r2SCAN meta-GGA gives MnFe2PdPt2 (P4mm) (remark: not the ground state) a near-Fermi-level density of states (DOS, window half-width ≈ 0.2 eV) of 0.578 states/eV per atom, a spin polarisation near the Fermi level of -55.89 %, an isotropic shear modulus μ (Hill approximation) of 79.09 GPa, a Young's modulus (Voigt–Reuss–Hill average) of 208.2 GPa, a stiffness matrix element C11 of 315.6 GPa and a stiffness matrix element C12 of 88.95 GPa.